- La7Ir5In6Ge3 (P-6): r²SCAN La 5d PDOS at E_F (states/eV/La atom) 0.74, La 4f PDOS at E_F (states/eV/La atom) 0.10, Ir 5d PDOS at E_F (states/eV/Ir atom) 0.67, In 5s PDOS at E_F (states/eV/In atom) 0.024, In 5p PDOS at E_F (states/eV/In atom) 0.63, Ge 4s PDOS at E_F (states/eV/Ge atom) 0.040
- MgNi2Y6 (Immm): r²SCAN Y 4d PDOS at E_F (states/eV/Y atom) 1.13, Ni 3d PDOS at E_F (states/eV/Ni atom) 0.37
- F6InKRb2 (Fm-3m): r²SCAN average Rb Bader charge 0.92 e, average K Bader charge 0.88 e, average In Bader charge 2.17 e, average F Bader charge -0.82 e
- Ac3NpO7 (Cmcm): r²SCAN+U average volume per atom 18 Å3/atom
- BaI6Yb2 (P-31m): r²SCAN+rVV10 Ba 5p orbital occupancy per atom 6.0, occupied Ba 5p band center relative to the valence band maximum -15.45 eV, Yb 5d orbital occupancy per atom 1.5, Yb 4f orbital occupancy per atom 14, occupied Yb 4f band center relative to the valence band maximum -0.06 eV, I 5p orbital occupancy per atom 5.4
- CaP4 (P21/c): r²SCAN shifted to the HSE06 gap refractive index at 589 nm in a direction 19° from the a axis 2.92, RI at 589 nm (10° from the c axis) 3.32, index of refraction along b at a wavelength of 589 nm 3.44
- Ba3PuSe7 (Imm2): r²SCAN+rVV10 magnetic moment 0.4 Bohr magnetons per atom
- Na3Sc3GeO8 (R-3m): HSE calculated band gap E_g 4.7 eV
- AgCs2NpO6 (I4/mmm): r²SCAN (remark: Its Ag is formally divalent, but has no moment here. Opposed spins weren't tried, and may lie lower and have a far wider gap, so this state and its values may be false) average volume per atom 18 Å3/atom
- Ir3PtSc2Si4 (P-4m2), 193Ir Mössbauer parameters: r²SCAN mean IS (vs. metallic Ir) 0.90 mm/s
- Pd8ZnSe2 (Cm): r²SCAN formation energy -0.2 eV per atom
- BaCaCr2O8 (P-3m1): r²SCAN 11 component of the elastic stiffness tensor in Voigt notation 85.1 GPa, 12 component of the elastic stiffness tensor in Voigt notation 45.1 GPa, 13 component of the elastic stiffness tensor in Voigt notation 39.1 GPa, 33 component of the elastic stiffness tensor in Voigt notation 79.9 GPa, 44 component of the elastic stiffness tensor in Voigt notation 21.7 GPa, 14 component of the elastic stiffness tensor in Voigt notation 12.0 GPa
- AgCuF6 (R-3): r²SCAN minimum Cu–F interatomic distance 1.88 Å, minimum Ag–F interatomic distance 2.06 Å
- C10H19N2O4P (P21): HSE calculated band gap E_g 6.4 eV
- Au2Pb (Fd-3m): r²SCAN imaginary dielectric function ε_2 (interband only) at 0.5 eV 75, imaginary dielectric function ε_2 (interband only) at 0.75 eV 99, imaginary dielectric function ε_2 (interband only) at 1 eV 91, imaginary dielectric function ε_2 (interband only) at 1.25 eV 44, imaginary dielectric function ε_2 (interband only) at 1.5 eV 26, imaginary dielectric function ε_2 (interband only) at 2 eV 19
- Si2WZr2 (P4/mbm): r²SCAN Zr 4d PDOS at E_F (states/eV/Zr atom) 0.30, W 5d PDOS at E_F (states/eV/W atom) 0.59, Si 3p PDOS at E_F (states/eV/Si atom) 0.070
- CaPbPd (P-62m): r²SCAN minimum Pd–Pb interatomic distance 2.89 Å, minimum Ca–Pd interatomic distance 3.10 Å
- Fe2ScV (P4/mmm): r²SCAN+SOC magnetocrystalline anisotropy coefficient -0.18 MJ/m³, MCA energy -0.022 meV per magnetic atom, magnetization due to electron spin 0.38 T
- Ba2Pt3AuSi4 (P-4m2): r²SCAN Si 3p orbital occupancy per atom 3.0, centroid of the occupied Si 3p PDOS (E_F = 0) -3.38 eV
- C18H12ClN2O2Rh (P-1): r²SCAN+rVV10 V_zz(Rh) -12.9 ×10²¹ V/m², EFG asymmetry (Rh) 0.28, V_zz(Cl) 14.2 ×10²¹ V/m², EFG asymmetry (Cl) 0.29, magnitude of the Cl quadrupole coupling constant 28.0 MHz, highest pure quadrupole resonance frequency of chlorine 14.2 MHz
- La2PdSn6 (Amm2): r²SCAN volume-normalised absorption cross-section of a small spherical particle in water over 400–700 nm 15 μm²/μm³, volume-normalised absorption cross-section of a small spherical particle in water over 700–1350 nm 4.2 μm²/μm³
- Cl6ISe6W (P-1): r²SCAN+U+rVV10 formation energy -0.5 eV per atom
- CrPt12Sn3 (P4/mmm): r²SCAN average volume per atom 16 Å3/atom
- Ca2MnO6Pu (R-3): r²SCAN+U formation energy -2.9 eV per atom
- YZr2Zn2 (Cmcm): r²SCAN volume-normalised absorption cross-section of a small spherical particle in water over 400–700 nm 14 μm²/μm³, volume-normalised absorption cross-section of a small spherical particle in water over 700–1350 nm 4.8 μm²/μm³
- RbTlB2Cl8 (P-3): r²SCAN+rVV10 shifted to the HSE06 gap refractive index perpendicular to the c axis at 589 nm 1.75, refractive index along the c axis at 589 nm 1.74
- ZrSnS4 (Pmn21): r²SCAN+rVV10 electron effective mass m* 0.52 m0
- CaCo3Ge2 (P6/mmm): r²SCAN average Ca Bader charge 1.37 e, average Co Bader charge -0.26 e, average Ge Bader charge -0.29 e
- Ac2CoMnO6 (Fm-3m): r²SCAN+U m(Co) 2.50 Bohr magnetons, m(Mn) 2.78 Bohr magnetons
- SbTe4V (C2/m): r²SCAN+rVV10 volume dependence of the magnetic moment, ∂ln m/∂ln V 0.25, bulk modulus B 26.7 GPa
- HoSn2Zn (P4/nmm): r²SCAN 11 component of the elastic stiffness tensor in Voigt notation 119 GPa, 12 component of the elastic stiffness tensor in Voigt notation 54.8 GPa, 13 component of the elastic stiffness tensor in Voigt notation 46.2 GPa, 33 component of the elastic stiffness tensor in Voigt notation 94.1 GPa, 44 component of the elastic stiffness tensor in Voigt notation 31.9 GPa, 66 component of the elastic stiffness tensor in Voigt notation 55.7 GPa
- C13H10CrO5S (P-1): HSE calculated band gap E_g 2.7 eV